Simulation summary

Crystal	Case	Functional	Remark	Core-level C 1s binding-energy shift (relative to C bonded to 2 H and 2 C in gaseous BuPO3H2, 1.52 and 1.52 Å from its heavy neighbours) [eV]
dehydrated amorphous SiO₂ with strained, exposed Si sites and 1.4 free OH/nm²	C atom (bonded to 2 H and 2 C; C-C 1.52 Å) of intact adsorbed BuPO3H2, coverage 0.69 per nm²	PBEsol ΔSCF on r²SCAN+rVV10 geometries	not checked against measurements; one small patch, and a learned potential made the glass; the surface is metastable, as it has a lower form; at best metastable, as a reacted form is lower	0.41